| Formula | Symmetry | System | Functional | Result |
|---|---|---|---|---|
| Mg4 S2 Se1 Te1 | Pmm2, no. 25 | - | PET-OMAD-S (machine-learned potential) | bulk modulus K 47 GPa |
| As2 Ba1 Cu1 | Cmcm, no. 63 | biaxially strained by -1.5% in the (001) plane | DFT (PBEsol) | near-Fermi-level density of states (DOS, window half-width ≈ 0.2 eV) 0.338 states/eV per atom; elastic strain energy 4.106 meV per atom; avg. in-plane stress (+ = tension) -2.033 GPa |